Relaxed structures from a DFT study of the etch step (*O)SiF3 + CF3(g) → *O• + SiF3(CF3)(g) (CF3• breaking the last Si-O back bond, from the Si side; once the site has reacted with 2 HF) on α-cristobalite SiO2(101) with 4.9 F per nm²

They can include metastable forms, forms that only their symmetry keeps from distorting, and reference structures, such as a clean host or a free molecule. Many lattices were held, and may come from another functional. Learned potentials proposed many of the starting structures, and made any amorphous part.

A slab (1 C, 13 F, 10 H, 56 O and 32 Si atoms, net moment 1 μB), relaxed in r2SCAN+rVV10 with the first 40 atoms held:
112
Lattice="12.8567 0 0 -2.0524 12.6918 0 0 0 25" pbc="T T F"
H 7.08 2.814 6
H 3.353 5.987 6
H -0.375 9.16 6
H 8.755 12.333 6
H 1.73 0.184 6.474
H 10.859 3.357 6.474
H 7.132 6.53 6.474
H 3.405 9.703 6.474
O 5.86 1.102 7.332
O 2.133 4.275 7.332
O 11.262 7.448 7.332
O 7.535 10.621 7.332
Si 6.589 2.542 7.355
Si 2.862 5.715 7.355
Si -0.866 8.888 7.355
Si 8.264 12.061 7.355
Si 2.254 0.295 7.843
O 9.267 0.518 7.774
Si 11.383 3.467 7.843
O 5.539 3.691 7.774
Si 7.656 6.64 7.843
O 1.812 6.864 7.774
Si 3.929 9.813 7.843
O 10.941 10.037 7.774
O 0 2.816 7.898
O 9.129 5.989 7.898
O 5.402 9.162 7.898
O 1.675 12.335 7.898
Si 5.232 0.017 8.345
O 2.383 1.84 8.29
Si 1.505 3.19 8.345
O 11.512 5.013 8.29
Si 10.634 6.363 8.345
O 7.785 8.186 8.29
Si 6.907 9.536 8.345
O 4.058 11.358 8.29
O 7.806 2.577 8.414
O 4.078 5.75 8.414
O 0.351 8.923 8.414
O 9.481 12.096 8.414
Si 9.099 1.716 8.846
Si 5.377 4.891 8.847
Si 1.651 8.066 8.844
Si 10.78 11.238 8.845
O 10.407 2.669 8.871
O 6.683 5.844 8.868
O 2.956 9.018 8.868
O -0.775 12.196 8.868
O 5.256 0.652 9.829
O 1.547 3.836 9.827
O 10.664 6.999 9.833
O 6.935 10.18 9.827
O 8.882 1.118 10.338
O 5.183 4.293 10.334
O 1.453 7.47 10.33
O 10.589 10.641 10.332
O 5.825 8.273 11.237
Si 4.706 0.363 11.322
O 0.336 2.101 11.338
Si 1.036 3.556 11.33
O 9.405 5.287 11.34
Si 10.14 6.727 11.335
Si 6.384 9.796 11.291
O 1.937 11.599 11.3
O 11.069 0.613 11.749
O 3.585 1.462 11.73
O 5.19 10.827 11.659
Si 9.6 1.272 11.772
O 7.306 3.748 11.835
Si 5.816 4.37 11.822
O -0.036 4.683 11.755
O 3.578 6.963 11.831
Si 2.099 7.613 11.807
O 9.09 7.873 11.766
Si -1.643 10.78 11.818
O -0.18 10.101 11.882
H 6.772 0.236 12.152
O 9.724 2.823 12.199
O 2.236 9.162 12.244
O -1.468 12.331 12.242
Si 12.55 0.972 12.279
Si 8.799 4.14 12.29
O 5.927 5.9 12.329
Si 5.097 7.27 12.266
Si 1.33 10.493 12.295
O 5.883 0.508 12.414
O 2.266 3.62 12.371
O 11.376 6.769 12.371
O 7.585 9.927 12.372
H 4.855 10.774 12.563
Si 3.511 2.679 12.787
O 4.867 3.541 12.818
Si -0.186 5.909 12.797
O 1.136 6.825 12.83
Si 8.903 9.098 12.804
O 10.209 10.036 12.832
O 8.707 0.473 12.869
F 5.109 7.959 13.686
F 12.467 1.514 13.755
F 8.805 4.658 13.775
F 1.357 11.058 13.764
F 3.259 2.121 14.23
F -0.41 5.346 14.244
F 8.681 8.54 14.252
Si 6.77 12.492 14.322
F 5.691 11.351 14.413
F 8.203 11.892 14.537
F 8.536 0.851 15.44
F 7.245 9.667 16.946
C 6.948 10.938 17.134
F 5.764 11.083 17.7
F 7.889 11.562 17.816

A slab (1 C, 13 F, 10 H, 56 O and 32 Si atoms, net moment 1 μB), relaxed in r2SCAN+rVV10 with the first 40 atoms held:
112
Lattice="12.8567 0 0 -2.0524 12.6918 0 0 0 25" pbc="T T F"
H 7.08 2.814 6
H 3.353 5.987 6
H -0.375 9.16 6
H 8.755 12.333 6
H 1.73 0.184 6.474
H 10.859 3.357 6.474
H 7.132 6.53 6.474
H 3.405 9.703 6.474
O 5.86 1.102 7.332
O 2.133 4.275 7.332
O 11.262 7.448 7.332
O 7.535 10.621 7.332
Si 6.589 2.542 7.355
Si 2.862 5.715 7.355
Si -0.866 8.888 7.355
Si 8.264 12.061 7.355
Si 2.254 0.295 7.843
O 9.267 0.518 7.774
Si 11.383 3.467 7.843
O 5.539 3.691 7.774
Si 7.656 6.64 7.843
O 1.812 6.864 7.774
Si 3.929 9.813 7.843
O 10.941 10.037 7.774
O 0 2.816 7.898
O 9.129 5.989 7.898
O 5.402 9.162 7.898
O 1.675 12.335 7.898
Si 5.232 0.017 8.345
O 2.383 1.84 8.29
Si 1.505 3.19 8.345
O 11.512 5.013 8.29
Si 10.634 6.363 8.345
O 7.785 8.186 8.29
Si 6.907 9.536 8.345
O 4.058 11.358 8.29
O 7.806 2.577 8.414
O 4.078 5.75 8.414
O 0.351 8.923 8.414
O 9.481 12.096 8.414
Si 9.103 1.721 8.836
Si 5.377 4.892 8.845
Si 1.65 8.066 8.845
Si 10.78 11.238 8.845
O 10.409 2.674 8.87
O 6.681 5.849 8.867
O 2.955 9.018 8.866
O -0.774 12.193 8.866
O 5.287 0.649 9.832
O 1.524 3.807 9.838
O 10.651 6.965 9.846
O 6.945 10.175 9.829
O 8.891 1.123 10.319
O 5.178 4.299 10.328
O 1.447 7.474 10.33
O 10.578 10.639 10.328
Si 4.717 0.436 11.333
O 0.23 2.095 11.341
Si 0.971 3.534 11.33
Si 10.125 6.666 11.343
O 5.665 8.47 11.346
Si 6.431 9.897 11.328
O 9.429 5.203 11.358
O 1.981 11.655 11.358
O 3.565 1.549 11.632
O -0.077 4.696 11.727
O 5.43 11.127 11.715
O 10.983 0.58 11.836
Si 9.513 1.231 11.794
Si 5.773 4.441 11.825
Si 2.072 7.629 11.815
O 9.053 7.792 11.775
O -0.151 10.155 11.834
Si -1.639 10.772 11.809
O 7.249 3.785 11.896
O 3.544 6.969 11.865
O 5.931 5.996 12.246
O 2.23 9.181 12.234
Si 12.48 0.961 12.309
O 9.601 2.751 12.335
Si 8.751 4.129 12.35
Si 5.046 7.336 12.31
Si 1.346 10.527 12.305
O -1.534 12.322 12.257
H 6.756 0.605 12.446
O 2.172 3.599 12.402
O 11.347 6.754 12.393
O 7.659 9.904 12.371
O 5.787 0.659 12.503
H 5.15 11.157 12.642
O 8.47 0.463 12.823
Si 3.476 2.712 12.753
O 4.774 3.665 12.814
Si -0.205 5.901 12.797
O 1.098 6.843 12.828
Si 8.944 9.037 12.801
O 10.273 9.939 12.811
F 12.452 1.515 13.781
F 8.778 4.709 13.81
F 5.064 7.899 13.782
F 1.33 11.042 13.792
F 3.279 2.082 14.176
F -0.4 5.313 14.237
F 8.716 8.506 14.261
F 5.72 11.012 14.571
F 8.227 11.653 14.647
Si 6.852 11.737 15.397
F 8.516 0.534 15.666
F 7.288 9.512 16.863
C 7.012 10.817 17.055
F 5.872 10.892 17.772
F 8.002 11.335 17.812

A slab (1 C, 13 F, 10 H, 56 O and 32 Si atoms, net moment 1 μB), relaxed in r2SCAN+rVV10 with the first 40 atoms held:
112
Lattice="12.8567 0 0 -2.0524 12.6918 0 0 0 25" pbc="T T F"
H 7.08 2.814 6
H 3.353 5.987 6
H -0.375 9.16 6
H 8.755 12.333 6
H 1.73 0.184 6.474
H 10.859 3.357 6.474
H 7.132 6.53 6.474
H 3.405 9.703 6.474
O 5.86 1.102 7.332
O 2.133 4.275 7.332
O 11.262 7.448 7.332
O 7.535 10.621 7.332
Si 6.589 2.542 7.355
Si 2.862 5.715 7.355
Si -0.866 8.888 7.355
Si 8.264 12.061 7.355
Si 2.254 0.295 7.843
O 9.267 0.518 7.774
Si 11.383 3.467 7.843
O 5.539 3.691 7.774
Si 7.656 6.64 7.843
O 1.812 6.864 7.774
Si 3.929 9.813 7.843
O 10.941 10.037 7.774
O 0 2.816 7.898
O 9.129 5.989 7.898
O 5.402 9.162 7.898
O 1.675 12.335 7.898
Si 5.232 0.017 8.345
O 2.383 1.84 8.29
Si 1.505 3.19 8.345
O 11.512 5.013 8.29
Si 10.634 6.363 8.345
O 7.785 8.186 8.29
Si 6.907 9.536 8.345
O 4.058 11.358 8.29
O 7.806 2.577 8.414
O 4.078 5.75 8.414
O 0.351 8.923 8.414
O 9.481 12.096 8.414
Si 9.098 1.715 8.847
Si 5.377 4.893 8.846
Si 1.65 8.065 8.845
Si 10.779 11.238 8.846
O 10.407 2.666 8.872
O 6.681 5.848 8.865
O 2.954 9.021 8.865
O -0.775 12.194 8.865
O 5.275 0.614 9.849
O 1.542 3.861 9.814
O 10.659 7.028 9.819
O 6.992 10.149 9.829
O 8.865 1.1 10.338
O 5.184 4.301 10.333
O 1.454 7.471 10.331
O 10.571 10.655 10.333
H 5.487 11.958 10.901
Si 4.634 0.43 11.334
Si 1.003 3.651 11.318
O 9.272 5.431 11.322
Si 10.071 6.833 11.309
Si 6.332 9.971 11.291
O 1.759 11.722 11.316
O 0.299 2.201 11.36
O 5.548 8.567 11.384
O 5.282 11.2 11.468
O 3.632 1.67 11.627
O 11.048 0.699 11.749
O -0.059 4.81 11.687
O 9.06 8.037 11.681
Si 9.585 1.371 11.77
Si 5.79 4.502 11.821
Si 2.038 7.684 11.826
Si -1.693 10.844 11.827
O 7.259 3.84 11.915
O 3.497 7.006 11.949
O -0.255 10.124 11.938
O 9.718 2.952 12.053
O 5.927 6.074 12.177
O 2.192 9.254 12.172
O -1.482 12.407 12.188
Si 12.531 1.045 12.278
Si 8.773 4.239 12.275
Si 5.011 7.386 12.34
Si 1.256 10.557 12.304
O 2.219 3.736 12.372
O 11.278 6.833 12.379
O 7.506 10.037 12.399
O 5.74 0.49 12.503
H 4.302 12.434 12.562
Si 3.496 2.825 12.751
O 4.806 3.753 12.85
Si -0.261 5.993 12.773
O 1.022 6.961 12.844
Si 8.838 9.204 12.781
O 8.712 0.667 12.925
O 10.12 10.17 12.851
F 12.463 1.546 13.768
F 8.886 4.697 13.775
F 5.088 7.884 13.829
F 1.308 11.072 13.791
F 3.252 2.175 14.158
F -0.472 5.363 14.193
F 8.629 8.557 14.193
Si 6.732 12.673 14.371
F 5.596 11.599 14.46
F 8.122 11.981 14.59
F 8.58 1.048 15.491
C 4.739 0.074 15.719
F 5.626 1.05 15.85
F 3.191 11.611 16.124
F 3.622 0.352 16.363

A slab (1 C, 13 F, 10 H, 56 O and 32 Si atoms, net moment 1 μB), relaxed in r2SCAN+rVV10 with the first 40 atoms held:
112
Lattice="12.8567 0 0 -2.0524 12.6918 0 0 0 25" pbc="T T F"
H 7.08 2.814 6
H 3.353 5.987 6
H -0.375 9.16 6
H 8.755 12.333 6
H 1.73 0.184 6.474
H 10.859 3.357 6.474
H 7.132 6.53 6.474
H 3.405 9.703 6.474
O 5.86 1.102 7.332
O 2.133 4.275 7.332
O 11.262 7.448 7.332
O 7.535 10.621 7.332
Si 6.589 2.542 7.355
Si 2.862 5.715 7.355
Si -0.866 8.888 7.355
Si 8.264 12.061 7.355
Si 2.254 0.295 7.843
O 9.267 0.518 7.774
Si 11.383 3.467 7.843
O 5.539 3.691 7.774
Si 7.656 6.64 7.843
O 1.812 6.864 7.774
Si 3.929 9.813 7.843
O 10.941 10.037 7.774
O 0 2.816 7.898
O 9.129 5.989 7.898
O 5.402 9.162 7.898
O 1.675 12.335 7.898
Si 5.232 0.017 8.345
O 2.383 1.84 8.29
Si 1.505 3.19 8.345
O 11.512 5.013 8.29
Si 10.634 6.363 8.345
O 7.785 8.186 8.29
Si 6.907 9.536 8.345
O 4.058 11.358 8.29
O 7.806 2.577 8.414
O 4.078 5.75 8.414
O 0.351 8.923 8.414
O 9.481 12.096 8.414
Si 9.099 1.716 8.846
Si 5.377 4.891 8.848
Si 1.65 8.066 8.844
Si 10.781 11.238 8.845
O 10.407 2.67 8.87
O 6.682 5.845 8.867
O 2.956 9.018 8.867
O -0.775 12.196 8.867
O 5.254 0.654 9.828
O 1.548 3.843 9.823
O 10.668 7.003 9.83
O 6.935 10.177 9.828
O 8.886 1.121 10.339
O 5.185 4.292 10.335
O 1.45 7.471 10.33
O 10.59 10.641 10.331
Si 4.703 0.376 11.323
O 0.345 2.114 11.34
Si 1.039 3.571 11.328
O 9.392 5.308 11.336
Si 10.138 6.74 11.33
O 5.807 8.292 11.255
Si 6.381 9.809 11.295
O 1.935 11.612 11.31
O 11.077 0.628 11.746
O 3.583 1.479 11.722
O -0.034 4.699 11.749
O 5.198 10.856 11.655
Si 9.609 1.29 11.77
O 7.308 3.753 11.838
Si 5.818 4.374 11.822
O 3.57 6.958 11.828
Si 2.096 7.618 11.805
O 9.093 7.895 11.753
Si -1.638 10.788 11.815
O -0.177 10.104 11.879
H 6.766 0.246 12.161
O 9.737 2.845 12.182
O 2.243 9.169 12.232
O -1.459 12.34 12.23
Si 12.559 0.981 12.277
Si 8.801 4.153 12.286
O 5.929 5.908 12.319
Si 5.086 7.27 12.268
Si 1.332 10.497 12.296
O 5.879 0.528 12.415
O 2.27 3.642 12.367
O 11.371 6.779 12.371
O 7.583 9.937 12.374
H 4.824 10.78 12.542
Si 3.51 2.694 12.784
O 4.868 3.551 12.822
Si -0.19 5.92 12.796
O 1.129 6.841 12.833
Si 8.907 9.114 12.797
O 10.21 10.052 12.832
O 8.717 0.505 12.876
F 5.084 7.94 13.699
F 12.481 1.517 13.755
F 8.812 4.667 13.773
F 1.356 11.049 13.77
F 3.25 2.13 14.224
F -0.414 5.352 14.241
F 8.692 8.542 14.244
Si 6.794 12.519 14.324
F 5.699 11.397 14.433
F 8.215 11.889 14.518
F 8.599 0.873 15.455
C 6.395 9.025 16.081
F 6.817 7.831 16.443
F 5.125 9.202 16.402
F 7.151 9.982 16.604

A slab (1 C, 13 F, 10 H, 56 O and 32 Si atoms, net moment 1 μB), relaxed in r2SCAN+rVV10 with the first 40 atoms held:
112
Lattice="12.8567 0 0 -2.0524 12.6918 0 0 0 25" pbc="T T F"
H 7.08 2.814 6
H 3.353 5.987 6
H -0.375 9.16 6
H 8.755 12.333 6
H 1.73 0.184 6.474
H 10.859 3.357 6.474
H 7.132 6.53 6.474
H 3.405 9.703 6.474
O 5.86 1.102 7.332
O 2.133 4.275 7.332
O 11.262 7.448 7.332
O 7.535 10.621 7.332
Si 6.589 2.542 7.355
Si 2.862 5.715 7.355
Si -0.866 8.888 7.355
Si 8.264 12.061 7.355
Si 2.254 0.295 7.843
O 9.267 0.518 7.774
Si 11.383 3.467 7.843
O 5.539 3.691 7.774
Si 7.656 6.64 7.843
O 1.812 6.864 7.774
Si 3.929 9.813 7.843
O 10.941 10.037 7.774
O 0 2.816 7.898
O 9.129 5.989 7.898
O 5.402 9.162 7.898
O 1.675 12.335 7.898
Si 5.232 0.017 8.345
O 2.383 1.84 8.29
Si 1.505 3.19 8.345
O 11.512 5.013 8.29
Si 10.634 6.363 8.345
O 7.785 8.186 8.29
Si 6.907 9.536 8.345
O 4.058 11.358 8.29
O 7.806 2.577 8.414
O 4.078 5.75 8.414
O 0.351 8.923 8.414
O 9.481 12.096 8.414
Si 9.1 1.716 8.847
Si 5.377 4.891 8.848
Si 1.651 8.066 8.844
Si 10.78 11.238 8.846
O 10.407 2.669 8.87
O 6.682 5.845 8.867
O 2.956 9.018 8.867
O -0.775 12.195 8.867
O 5.251 0.653 9.828
O 1.545 3.841 9.824
O 10.67 7.001 9.83
O 6.935 10.18 9.827
O 8.887 1.121 10.341
O 5.182 4.295 10.335
O 1.455 7.472 10.331
O 10.586 10.642 10.332
O 5.802 8.294 11.244
Si 4.691 0.379 11.32
O 0.326 2.12 11.34
Si 1.028 3.573 11.327
O 9.38 5.314 11.336
Si 10.131 6.744 11.327
Si 6.373 9.812 11.291
O 1.914 11.618 11.305
O 5.188 10.857 11.646
O 3.576 1.487 11.716
O -0.04 4.709 11.742
O 9.089 7.906 11.736
O 11.063 0.629 11.77
Si 9.597 1.294 11.777
O 7.299 3.756 11.844
Si 5.81 4.381 11.824
O 3.567 6.97 11.849
Si 2.092 7.625 11.81
Si -1.651 10.792 11.82
O -0.191 10.105 11.89
H 6.753 0.247 12.153
O 9.728 2.851 12.183
O 2.232 9.178 12.233
O -1.469 12.345 12.229
Si 12.549 0.987 12.283
Si 8.793 4.159 12.288
O 5.924 5.915 12.319
Si 5.088 7.282 12.275
Si 1.319 10.504 12.298
O 5.865 0.523 12.415
O 2.256 3.642 12.37
O 11.359 6.782 12.373
O 7.571 9.941 12.377
H 4.819 10.784 12.535
Si 3.5 2.698 12.782
O 4.856 3.56 12.821
Si -0.198 5.925 12.794
O 1.118 6.85 12.833
Si 8.894 9.113 12.792
O 10.192 10.061 12.836
O 8.691 0.516 12.877
F 5.113 7.963 13.698
F 12.489 1.524 13.761
F 8.807 4.674 13.774
F 1.348 11.061 13.77
F 3.245 2.129 14.221
F -0.419 5.351 14.236
F 8.678 8.519 14.23
Si 6.713 12.554 14.34
F 5.652 11.397 14.414
F 8.141 11.966 14.607
F 8.434 0.919 15.437
F 6.219 8.832 16.544
C 7.194 9.718 16.588
F 6.763 10.877 17.078
F 8.224 9.269 17.276

A slab (1 C, 13 F, 10 H, 56 O and 32 Si atoms, net moment 1 μB), relaxed in r2SCAN+rVV10 with the first 40 atoms held:
112
Lattice="12.8567 0 0 -2.0524 12.6918 0 0 0 25" pbc="T T F"
H 7.08 2.814 6
H 3.353 5.987 6
H -0.375 9.16 6
H 8.755 12.333 6
H 1.73 0.184 6.474
H 10.859 3.357 6.474
H 7.132 6.53 6.474
H 3.405 9.703 6.474
O 5.86 1.102 7.332
O 2.133 4.275 7.332
O 11.262 7.448 7.332
O 7.535 10.621 7.332
Si 6.589 2.542 7.355
Si 2.862 5.715 7.355
Si -0.866 8.888 7.355
Si 8.264 12.061 7.355
Si 2.254 0.295 7.843
O 9.267 0.518 7.774
Si 11.383 3.467 7.843
O 5.539 3.691 7.774
Si 7.656 6.64 7.843
O 1.812 6.864 7.774
Si 3.929 9.813 7.843
O 10.941 10.037 7.774
O 0 2.816 7.898
O 9.129 5.989 7.898
O 5.402 9.162 7.898
O 1.675 12.335 7.898
Si 5.232 0.017 8.345
O 2.383 1.84 8.29
Si 1.505 3.19 8.345
O 11.512 5.013 8.29
Si 10.634 6.363 8.345
O 7.785 8.186 8.29
Si 6.907 9.536 8.345
O 4.058 11.358 8.29
O 7.806 2.577 8.414
O 4.078 5.75 8.414
O 0.351 8.923 8.414
O 9.481 12.096 8.414
Si 9.101 1.717 8.844
Si 5.377 4.893 8.845
Si 1.65 8.064 8.843
Si 10.78 11.238 8.846
O 10.408 2.671 8.87
O 6.684 5.843 8.867
O 2.953 9.019 8.866
O -0.776 12.196 8.866
O 5.269 0.634 9.845
O 1.537 3.844 9.823
O 10.659 7.002 9.83
O 6.948 10.161 9.831
O 8.886 1.122 10.333
O 5.172 4.296 10.329
O 1.442 7.457 10.322
O 10.59 10.644 10.333
O 1.738 11.65 11.219
Si 4.571 0.377 11.274
O 0.267 2.153 11.331
Si 0.979 3.602 11.315
O 9.332 5.337 11.331
Si 10.087 6.767 11.32
O 5.702 8.353 11.259
Si 6.309 9.859 11.29
O 3.513 1.57 11.58
O 5.08 10.832 11.632
O -0.08 4.753 11.705
O 9.056 7.946 11.705
O 11.025 0.647 11.806
Si 9.558 1.31 11.783
Si 5.78 4.415 11.823
Si 2.051 7.639 11.809
Si -1.702 10.815 11.839
O 7.263 3.78 11.876
O 3.518 6.977 11.896
H 5.191 11.758 11.882
O -0.261 10.1 11.99
O 9.683 2.868 12.198
O 2.182 9.204 12.183
O -1.498 12.375 12.219
Si 12.516 1.016 12.287
Si 8.76 4.188 12.3
O 5.889 5.952 12.295
Si 5.041 7.318 12.296
Si 1.268 10.518 12.265
O 5.715 0.406 12.432
O 2.19 3.667 12.385
O 11.3 6.799 12.386
O 7.506 9.966 12.379
Si 3.455 2.724 12.714
O 4.806 3.585 12.801
Si -0.247 5.949 12.782
O 1.057 6.89 12.832
Si 8.829 9.139 12.774
O 10.107 10.117 12.839
O 8.635 0.516 12.854
H 5.477 0.023 13.287
F 5.089 7.939 13.742
F 1.429 11.138 13.713
F 12.495 1.553 13.766
F 8.804 4.717 13.78
F 3.246 2.047 14.119
F -0.452 5.338 14.211
F 8.634 8.521 14.203
Si 8.163 0.666 14.377
F 7.502 2.065 14.615
F 5.053 12.238 14.685
F 9.368 0.498 15.356
C 4.451 0.016 16.003
F 3.176 0.177 16.288
F 5.177 1.033 16.441
F 2.853 11.56 16.471

A slab (7 F, 10 H, 56 O and 31 Si atoms, net moment 1 μB), relaxed in r2SCAN+rVV10 with the first 40 atoms held:
104
Lattice="12.8567 0 0 -2.0524 12.6918 0 0 0 25" pbc="T T F"
H 7.08 2.814 6
H 3.353 5.987 6
H -0.375 9.16 6
H 8.755 12.333 6
H 1.73 0.184 6.474
H 10.859 3.357 6.474
H 7.132 6.53 6.474
H 3.405 9.703 6.474
O 5.86 1.102 7.332
O 2.133 4.275 7.332
O 11.262 7.448 7.332
O 7.535 10.621 7.332
Si 6.589 2.542 7.355
Si 2.862 5.715 7.355
Si -0.866 8.888 7.355
Si 8.264 12.061 7.355
Si 2.254 0.295 7.843
O 9.267 0.518 7.774
Si 11.383 3.467 7.843
O 5.539 3.691 7.774
Si 7.656 6.64 7.843
O 1.812 6.864 7.774
Si 3.929 9.813 7.843
O 10.941 10.037 7.774
O 0 2.816 7.898
O 9.129 5.989 7.898
O 5.402 9.162 7.898
O 1.675 12.335 7.898
Si 5.232 0.017 8.345
O 2.383 1.84 8.29
Si 1.505 3.19 8.345
O 11.512 5.013 8.29
Si 10.634 6.363 8.345
O 7.785 8.186 8.29
Si 6.907 9.536 8.345
O 4.058 11.358 8.29
O 7.806 2.577 8.414
O 4.078 5.75 8.414
O 0.351 8.923 8.414
O 9.481 12.096 8.414
Si 9.104 1.721 8.835
Si 5.377 4.893 8.843
Si 1.65 8.066 8.844
Si 10.779 11.238 8.844
O 10.408 2.676 8.87
O 6.682 5.849 8.87
O 2.956 9.018 8.867
O -0.774 12.192 8.868
O 5.29 0.641 9.838
O 1.52 3.807 9.84
O 10.649 6.974 9.844
O 6.958 10.16 9.835
O 8.895 1.12 10.315
O 5.17 4.299 10.325
O 1.443 7.475 10.33
O 10.562 10.639 10.326
Si 4.682 0.422 11.323
O 0.184 2.122 11.338
Si 0.949 3.549 11.328
O 9.374 5.246 11.346
Si 10.096 6.697 11.334
Si 6.401 9.918 11.328
O 1.877 11.674 11.32
O 5.619 8.499 11.357
O 3.574 1.581 11.607
O 5.411 11.172 11.632
O -0.085 4.727 11.717
O 9.036 7.844 11.743
Si 9.488 1.257 11.8
Si 5.755 4.457 11.824
Si 2.046 7.651 11.82
Si -1.679 10.788 11.814
O 10.951 0.589 11.884
O 7.226 3.792 11.911
O 3.515 6.986 11.901
O -0.206 10.138 11.871
O 5.91 6.015 12.233
O 2.202 9.21 12.218
O -1.551 12.344 12.234
Si 12.458 0.98 12.313
O 9.603 2.792 12.298
Si 8.732 4.153 12.34
Si 5.023 7.354 12.321
Si 1.296 10.541 12.297
O 2.146 3.596 12.408
O 11.304 6.762 12.402
O 7.6 9.921 12.405
O 5.734 0.505 12.529
H 6.694 0.669 12.487
H 4.97 11.234 12.488
Si 3.462 2.722 12.745
O 8.406 0.543 12.824
O 4.754 3.684 12.815
Si -0.234 5.923 12.794
O 1.056 6.884 12.832
Si 8.9 9.059 12.801
O 10.206 9.996 12.825
F 12.472 1.527 13.788
F 8.769 4.722 13.805
F 5.065 7.905 13.797
F 1.31 11.073 13.778
F 3.281 2.066 14.158
F -0.421 5.32 14.229
F 8.7 8.479 14.245

A slab (7 F, 10 H, 56 O and 31 Si atoms, net moment 1 μB), relaxed in r2SCAN+rVV10 with the first 40 atoms held:
104
Lattice="12.8567 0 0 -2.0524 12.6918 0 0 0 25" pbc="T T F"
H 7.08 2.814 6
H 3.353 5.987 6
H -0.375 9.16 6
H 8.755 12.333 6
H 1.73 0.184 6.474
H 10.859 3.357 6.474
H 7.132 6.53 6.474
H 3.405 9.703 6.474
O 5.86 1.102 7.332
O 2.133 4.275 7.332
O 11.262 7.448 7.332
O 7.535 10.621 7.332
Si 6.589 2.542 7.355
Si 2.862 5.715 7.355
Si -0.866 8.888 7.355
Si 8.264 12.061 7.355
Si 2.254 0.295 7.843
O 9.267 0.518 7.774
Si 11.383 3.467 7.843
O 5.539 3.691 7.774
Si 7.656 6.64 7.843
O 1.812 6.864 7.774
Si 3.929 9.813 7.843
O 10.941 10.037 7.774
O 0 2.816 7.898
O 9.129 5.989 7.898
O 5.402 9.162 7.898
O 1.675 12.335 7.898
Si 5.232 0.017 8.345
O 2.383 1.84 8.29
Si 1.505 3.19 8.345
O 11.512 5.013 8.29
Si 10.634 6.363 8.345
O 7.785 8.186 8.29
Si 6.907 9.536 8.345
O 4.058 11.358 8.29
O 7.806 2.577 8.414
O 4.078 5.75 8.414
O 0.351 8.923 8.414
O 9.481 12.096 8.414
Si 9.103 1.721 8.837
Si 5.377 4.892 8.844
Si 1.65 8.066 8.844
Si 10.779 11.238 8.844
O 10.408 2.674 8.869
O 6.681 5.848 8.868
O 2.956 9.018 8.867
O -0.774 12.193 8.867
O 5.286 0.649 9.833
O 1.525 3.813 9.836
O 10.655 6.967 9.845
O 6.947 10.166 9.835
O 8.889 1.122 10.318
O 5.173 4.3 10.327
O 1.441 7.475 10.329
O 10.573 10.639 10.327
Si 4.711 0.436 11.331
O 0.218 2.102 11.324
Si 0.963 3.538 11.324
Si 10.12 6.674 11.338
Si 6.431 9.899 11.337
O 9.413 5.215 11.352
O 5.664 8.473 11.36
O 1.972 11.657 11.357
O 3.56 1.552 11.625
O -0.083 4.701 11.722
O 5.429 11.133 11.703
O 10.971 0.585 11.843
Si 9.501 1.238 11.798
Si 5.764 4.442 11.825
Si 2.064 7.632 11.814
O 9.052 7.809 11.758
O -0.161 10.159 11.838
Si -1.648 10.779 11.808
O 7.24 3.786 11.897
O 3.537 6.972 11.864
O 5.921 5.996 12.25
O 2.221 9.184 12.233
O -1.542 12.331 12.249
Si 12.471 0.971 12.299
O 9.601 2.764 12.32
Si 8.743 4.136 12.343
Si 5.037 7.337 12.315
Si 1.337 10.53 12.305
O 2.161 3.596 12.401
O 11.335 6.755 12.396
O 7.651 9.91 12.39
O 5.777 0.647 12.506
H 6.748 0.634 12.453
H 5.12 11.2 12.614
Si 3.467 2.71 12.749
O 8.45 0.488 12.829
O 4.764 3.665 12.812
Si -0.213 5.903 12.795
O 1.089 6.848 12.827
Si 8.94 9.038 12.802
O 10.261 9.955 12.816
F 12.46 1.532 13.769
F 8.772 4.713 13.804
F 5.045 7.894 13.789
F 1.324 11.045 13.792
F 3.271 2.077 14.171
F -0.406 5.312 14.234
F 8.734 8.478 14.252
